With r2SCAN+rVV10, we obtain for chalcopyrite CuInTe2 a nearest-neighbour Cu–Te distance of 2.57 Å and a nearest-neighbour In–Te distance of 2.81 Å.
Calculations on an oxygen vacancy defect (Vac_{O}) in K6Si2O7 (space group P21/c, no. 14) (reduced coordinates (0.43, 0.66, 0.63), position 4e) with r2SCAN with HSE06 band edges (remark: further charges may be stable) yield a ZPL position for hole capture by a center of charge 0 of 2.74 eV, a Franck–Condon shift for hole capture at charge 0 of 1.19 eV, a mean phonon energy Eph for capture of a hole by the 0 charge state of 69 meV, a lower-bound Huang-Rhys factor for capture of a hole by the defect with charge 0 of 17.4, a classical energy barrier for hole capture by multiphonon emission at charge 0 of 0.51 eV and a vertical emission energy for radiative hole capture by the 0 state of 1.56 eV.
Calculations on a substitutional erbium impurity at the yttrium site (Er_{Y}) in X1 phase Y2SiO5 (site 4e, (x, y, z) = (0.03, 0.13, 0.23), μ limit with the lowest defect E_form) with r2SCAN with HSE06 band edges yield a defect formation energy at the valence band maximum (q = 0) of 0.14 eV.
Calculations on a (001)-oriented BaFe4InO7 surface (space group P21, no. 4) (O termination above Fe, O and Fe) with r2SCAN+U yield a sphere-integrated magnetisation of the outermost iron atoms of 3.14 Bohr magnetons.
Calculations on interstitial Cu in rock-salt RbH (space group Fm-3m) with r2SCAN+rVV10 with HSE06 band edges yield a ZPL position for electron capture by a center of charge +2 of 3.54 eV, a Franck-Condon shift dFC for capture of an electron by a center of charge +2 of 1.03 eV, an average phonon energy for electron capture in charge state +2 of 94 meV, a classical barrier for nonradiative electron capture in the +2 charge state of 1.53 eV, an emission peak energy for radiative electron capture in charge state +2 of 2.51 eV and a luminescence band width at 300 K for capture of an electron by the defect with charge +2 of 0.75 eV.
Calculations on a random alloy of ZnAl0.75V1.25O4 (space group I41/a, no. 88) with r2SCAN+U yield an average volume per atom of 10.2 Å³ per atom.
With DFT (r2SCAN), we obtain for the (010) surface of ruarsite (RuAsS) (space group P21/c) (ending in AsS over 2 Ru) a surface energy γ of 1.30 J/m².
With hybrid DFT (HSE06), we obtain for Dy incorporated on the Ag sublattice in AgIn2SbTe2 (space group Cmc21) (remark: further charges may be stable; 4f levels left out) a (+2/0) level relative to the valence band maximum of 0.42 eV and a (+2/0) level's depth below the conduction band minimum of 0.05 eV.
Calculations on an oxygen vacancy defect (Vac_{O}) in AgMnO4 (space group P21/c, no. 14) (4e (0.2, 0.65, 0.09), μi from equilibrium with the host's decomposition phases) with r2SCAN with HSE06 band edges (remark: further charges may be stable) yield a defect formation energy at the valence band maximum (q = +2) of 0.28 eV, a defect formation energy at the valence band maximum (q = +1) of 0.54 eV and a defect formation energy at the valence band maximum (q = 0) of 1.82 eV.
Calculations on a substitutional holmium impurity at the calcium site (Ho_{Ca}) in CaAgScS3 (space group P21/m, no. 11) (growth conditions giving the lowest defect formation energy) with r2SCAN with HSE06 band edges yield a defect formation energy at the valence band maximum (q = +1) of -0.34 eV and a defect formation energy at the valence band maximum (q = 0) of 1.20 eV.
With r2SCAN with HSE06 band edges, we obtain for a substitutional zirconium impurity at the scandium site (Zr_{Sc}) in ordered Sc0.5Al0.5N (space group Pmc21, no. 26) (growth conditions giving the lowest defect formation energy) a defect formation energy at the valence band maximum (q = +1) of -2.08 eV and a defect formation energy at the valence band maximum (q = -1) of 5.58 eV.
With DFT (r2SCAN), we obtain for the (111) surface of Ba2LuIrO6 (space group Fm-3m) (ending in half a plane of Lu over BaO3) a Δz of surface Lu (positive away from the slab center) of -0.23 Å.
Calculations on scheelite-type YVO4 with DFT (r2SCAN) yield a formation energy of -3.27 eV atom⁻¹.
Calculations on a (210)-oriented Mg2Ir5GeB2 surface (space group P4/mbm, no. 127) (Mg termination above Mg and Ir3Ge) with DFT (r2SCAN) yield an E_vac − EF of 4.52 eV.
Calculations on a (10-1)-oriented Ba2Sc2O5 surface (space group C2/c, no. 15) (Ba termination above 2 O, from the bulk band edges) with hybrid DFT (HSE06) yield an ionization potential of 4.34 eV.
Calculations on a (001)-oriented Y3Co2Ge4 surface (space group C2/m, no. 12) (half a plane of Ge termination above Y) with DFT (r2SCAN) yield an E_vac − EF of 3.60 eV.
With hybrid DFT (HSE06), we obtain for a (30-1)-oriented ordered Cd0.5Zn0.5Te surface (space group Cm, no. 8) (CdZnTe2 termination above CdZnTe2, from the bulk band edges) an electron affinity of 3.84 eV.
Calculations on a substitutional nitrogen impurity at the selenium site (N_{Se}) in AgZn2GaSe4 (space group I-42m, no. 121) (growth conditions giving the lowest defect formation energy) with r2SCAN with HSE06 band edges (remark: further charges may be stable) yield a defect formation energy E^f for a mid-gap Fermi level of 2.76 eV.
With r2SCAN+rVV10 with HSE06 band edges, we obtain for interstitial silver (Ag_{i}) in AgAuCl4 (space group C2/c, no. 15) (remark: further charges may be stable) a N_unpaired (q = +1) of 0.00 and a N_unpaired (q = 0) of 1.
With r2SCAN with HSE06 band edges, we obtain for interstitial magnesium (Mg_{i}) in BaMgF4 (space group Cmc21, no. 36) (remark: further charges may be stable) a N_unpaired (q = +2) of 0.00, a N_unpaired (q = +1) of 1 and a N_unpaired (q = 0) of 0.00.
Calculations on a random alloy of Ir0.254Ni0.746 (space group Fm-3m, no. 225) with DFT (r2SCAN) yield a mixing energy of 21.3 meV per atom, a regular-solution coefficient of the mixing energy of 0.113 eV per shared site, a net spin magnetic moment per atom of 0.67 μB per atom, a density of 13.2 g/cc and a departure of the cell volume from Vegard's law (positive if larger) of 2.3 %.
With hybrid DFT (HSE06), we obtain for a substitutional silicon impurity at the aluminum site (Si_{Al}) in DyAl3Cl12 (space group P3112, no. 151) (6c site (0.03, 0.44, 0.27)) (remark: further charges may be stable; 4f levels left out) a (+1/-1) level relative to the valence band maximum of 3.93 eV and a (+1/-1) level's depth below the conduction band minimum of 1.77 eV.
Calculations on a substitutional oxygen impurity at the antimony site (O_{Sb}) in half-Heusler TiCoSb with r2SCAN with HSE06 band edges yield a (-1/-2) level relative to the valence band maximum of 0.95 eV, a (-1/-2) level's depth below the conduction band minimum of 0.46 eV, a (-2/-3) level relative to the valence band maximum of 1.12 eV and a (-2/-3) level's depth below the conduction band minimum of 0.28 eV.
Calculations on the (110) surface of BaNb2O6 (space group C2221) (ending in 2 O over Ba, from the bulk band edges) with hybrid DFT (HSE06) yield an electron affinity of 2.75 eV.